First-principles data

DFT-r2SCAN run on NbSi7C8 (space group P-4m2), In substituting for Si (site 3 of 3), 1 in 14 finished: density of states within about 0.4 eV of the Fermi level = 0.197 states/eV per atom
DFT-HSE06 run on SnCl₂ (space group C2/m), neutral Cl vacancy defect (VCl) (site 2 of 3), 27-atom cell, Cl-rich (remark: doubtful: it includes the strain energy of another functional's geometry) finished: defect formation energy = 2.59 eV
DFT-HSE06 run on L12 Pt3Ag (space group Pm-3m), Sc substituting for Pt, 1 in 24 finished: substitution energy = -3.91 eV
DFT-PBEsol run on In3Ga2PSb4 (space group Imm2), (100) surface, 4.4 Å film finished: electron affinity = 3.97 eV
DFT-PBEsol run on TlFeSe2 (space group C2/m), (100) surface, 15.4 Å film (remark: not the ground state; doubtful) finished: mean distance to the nearest neighbour = 2.428 Å, distance between the film's outermost nuclei = 14.00 Å, shortest distance between two atoms = 2.225 Å
HSE12s run on LaYRu₄ (space group F-43m), Co substitutional on Ru (CoRu), 1 in 16 (remark: doubtful) finished: net spin moment of the cell = 10.98 μB
DFT-PBEsol run on Ni3Cu2Ga (space group P-3m1), (10-10) surface, 10.3 Å film finished: work function = 4.81 eV
DFT-HSE06 run on TiV₃ZnAlC₂ (space group Cm) finished: density of states within about 0.4 eV of the Fermi level = 0.345 states/eV per atom